Calculations on Au substituting for Sn (Au(Sn)) in cubic SnS2 (stannic sulfide) [Fd-3m] (25% Au-doped) with mBJ yield a calculated largest spacing between adjacent energy levels near the Fermi level of 0.595 eV and a calculated ε(lowest unoccupied) − ε(highest occupied) of 0.000 eV. When undoped SnS2 (hexagonal, P-3m1) is measured, the band gap is 2.3 eV. With DFT-PBEsol, we obtain for Y substituting for Ca (Y(Ca)) in sodalite-type C4A3 (1 in every 8 substituted) a calculated largest spacing between adjacent energy levels near the Fermi level of 3.648 eV and a calculated ε(lowest unoccupied) − ε(highest occupied) of 0.000 eV. With hybrid DFT (HSE06), we obtain for Mg substituting for Ag (Mg(Ag)) (site 2 of 2) in tetragonal BeAg2GeO4 [I-4] (1 in every 8 substituted) a calculated largest spacing between adjacent energy levels near the Fermi level of 1.814 eV and a calculated ε(lowest unoccupied) − ε(highest occupied) of 0.000 eV. Calculations on trigonal Sn2Ge2S3Se5 [P3m1] with ωB97X yield a calculated largest spacing between adjacent energy levels near the Fermi level of 5.139 eV and a calculated ε(lowest unoccupied) − ε(highest occupied) of 5.139 eV.